DFT results

* electron ionization of gaseous W(CO)₄(PF₃) with neutral loss of W(CO)₃(PF₃) to leave CO⁺ and 2 free electrons: r2SCAN-D4//ωB97X-D3(BJ) (remark: not checked against measurements) thermodynamic threshold energy at 0 K 15.98 eV
* gas-phase reaction Zn(allyl)2 → Zn(allyl) + allyl: a collision-limit estimate on PBE0-D3(BJ) (remark: not checked against measurements) log10 of the upper-bound first-order rate constant (s⁻¹) in the high-pressure limit at 200 °C -4.3, log10 of the upper-bound first-order rate constant (s⁻¹) in the high-pressure limit at 300 °C -0.2, log10 of the upper-bound first-order rate constant (s⁻¹) in the high-pressure limit at 400 °C 2.8
* H-transfer step from adsorbed CH₃CH₂CH₂ to the Co(0001) surface, CH₃CH₂CH₂* → CH₃CH₂CH* + H*: RPBE//rev-vdW-DF2 activation barrier relative to the adsorbed reactant 0.47 eV
* amorphous In-Ga-Zn-O (In:Ga:Zn = 2:1:1), Zn atom (neighbours O at 1.89, 2.11, 2.15 and 2.15 Å; H at 1.85 Å; nearest metal Ga at 2.89 Å; 1.85 Å from the defect) at an O vacancy holding two H (charge +2; as one H on metal and a hydroxyl; the missing O was bonded to 2 In and 2 Zn; nearest metals Zn at 1.9 Å, In at 2.2 Å, In at 2.2 Å, Zn at 2.6 Å and Zn at 3.5 Å): LAK on r2SCAN geometries (remark: such values missed their lab check; a learned potential made the glass; the sign means little, as η is near 1) ⁶⁷Zn NMR quadrupolar coupling parameter C_Q 24.9 MHz, asymmetry parameter η of the electric field gradient tensor 0.96
* FeI₂(CO)₂⁺ (isomerized) + CO + 2e⁻ channel in electron-impact ionization of gas-phase FeI₂(CO)₃: B2GP-PLYP-D3(BJ)//ωB97X-D3(BJ) (remark: not checked against measurements; a ground state's spin is unsure) thermodynamic threshold energy at 0 K 8.98 eV
* gas-phase dissociative electron attachment e⁻ + TaCl2(OMe) → TaCl2 + OCH3⁻: CCSD(T)//ωB97X-D3(BJ) (remark: not checked against measurements; a ground state's spin is unsure) thermodynamic threshold energy at 0 K 3.59 eV
* the reaction TiI4* + AlCl2* → AlCl2I* + TiI3* on Al-terminated γ-TiAl(110): harmonic transition-state theory on RPBE//rev-vdW-DF2 (remark: may include the slab's own magnetism; DFT didn't follow the whole path) log10 of the reverse rate constant in s⁻¹ at 300 °C, per site at unit coverages 1.2
* O interstitial defect in a low-density amorphous InGaZnO₄ network (4.75 g cm⁻³), where the defect of charge 0 is a peroxide species, first O coordinated to Ga at 1.89 Å and In at 2.15 Å, second to Zn at 2.05 Å and In at 2.22 Å: DFT (r2SCAN) (remark: a learned potential made the glass; not checked against measurements, and a related check on crystals missed; a single hole may be bound too weakly; one site in one model; includes a lasting rearrangement of the glass; a lower form of another sort isn't counted) effective Hubbard correlation energy U of the defect -0.46 eV